Simulation summary

Task: estimate the RPA@r2SCAN result for MoNbC$_{2}$ in P-6m2.
Answer: E$_{f}$ -0.19 eV/atom

Q: What does SevenNet-0 (machine-learned potential) give for RhRu$_{9}$ in P-6m2?
A: The E$_{f}$ is 0.02 eV/atom.

Task: estimate the PET-MAD-S 1.6 (machine-learned potential) result for Al$_{3}$RhMg$_{2}$ in R-3m.
Answer: E$_{f}$ -0.46 eV/atom

Q: What does MACE-MPA-0 (machine-learned potential) give for orthorhombic PbMgSn₂Te₄ in Cmmm?
A: The E$_{f}$ is -0.46 eV/atom.

Q: What does PBEsol give for ZnHgSSe in P6$_{3}$mc?
A: The E$_{f}$ is -0.43 eV/atom.

Q: What does N12 give for CaZrN2 in Imma (remark: doubtful: it includes the strain energy of another functional's geometry)?
A: The E$_{f}$ is -1.24 eV/atom.

Task: estimate the r2SCAN result for Ti2Ag2ZnF14 in C2/m.
Answer: E$_{f}$ -2.73 eV/atom

Task: estimate the WC result for In$_{2}$Ag$_{5}$ in Cccm (remark: doubtful: it includes the strain energy of another functional's geometry).
Answer: E$_{f}$ -0.03 eV/atom

Task: estimate the MACE-MPA-0 (machine-learned potential) result for CdSc4Ir2 in R-3m.
Answer: E$_{f}$ -0.68 eV/atom

Q: What does BEEF-vdW give for Cu$_{4}$BaSe$_{3}$ in Cmcm (remark: doubtful: it includes the strain energy of another functional's geometry)?
A: The E$_{f}$ is -0.60 eV/atom.

Task: estimate the HSE06 result for Ni$_{2}$NbSi$_{2}$ in I4/mmm (remark: doubtful: it includes the strain energy of another functional's geometry).
Answer: E$_{f}$ -0.65 eV/atom

Task: estimate the PBEsol result for InScO$_{3}$ in P2/m.
Answer: E$_{f}$ -2.30 eV/atom

Q: What does PET-MAD-S 1.6 (machine-learned potential) give for Ga$_{3}$PtCd$_{3}$Ge$_{2}$ in P-62m?
A: The E$_{f}$ is -0.06 eV/atom.

Task: estimate the optPBE-vdW result for HfZr2Hg3 in I4/mmm (remark: doubtful: it includes the strain energy of another functional's geometry).
Answer: E$_{f}$ -0.05 eV/atom

Q: What does HSE06 give for SnSc$_{3}$N$_{2}$ in P6$_{3}$/mmc?
A: The E$_{f}$ is -1.63 eV/atom.

Task: estimate the rev-vdW-DF2 result for AgSb$_{2}$S$_{4}$ in R-3m (remark: doubtful: the reference from which the result counts may be unsound).
Answer: E$_{f}$ -0.29 eV/atom

Task: estimate the PBEsol result for Zr3Te2 in I4/mmm (remark: doubtful: it includes the strain energy of another functional's geometry).
Answer: E$_{f}$ -0.75 eV/atom

Task: estimate the MACE-MPA-0 (machine-learned potential) result for Gd$_{4}$Rb$_{3}$CsSe$_{8}$ in R-3m.
Answer: E$_{f}$ -1.76 eV/atom

Task: estimate the HSE06 result for Al$_{2}$Co$_{8}$TaW in P3m1 (remark: doubtful: it includes the strain energy of another functional's geometry).
Answer: E$_{f}$ 0.02 eV/atom

Q: What does HSE06 give for FeNi in Pm-3m (remark: doubtful: it includes the strain energy of another functional's geometry)?
A: The E$_{f}$ is -0.03 eV/atom.

Task: estimate the PET-MAD-S 1.6 (machine-learned potential) result for AuCdBa$_{6}$ in I4/mmm.
Answer: E$_{f}$ -0.28 eV/atom

Task: estimate the rev-vdW-DF2 result for MoNb$_{2}$TaS$_{8}$ in P-6m2.
Answer: E$_{f}$ -1.15 eV/atom

Q: What does MACE-MPA-0 (machine-learned potential) give for Y3Cu3AlIn2 in Ama2?
A: The E$_{f}$ is -0.44 eV/atom.

Q: What does RPA@r2SCAN give for CoTeBr in P3m1?
A: The E$_{f}$ is -0.36 eV/atom.